DFT results

Crystal & Symmetry & Method & Lowest optical phonon at the zone centre (negative if imaginary) [cm⁻¹] \\
\hline
LiLaAu2Zn2 & C2/m & SevenNet-l3i5 (machine-learned potential) & 42.29 \\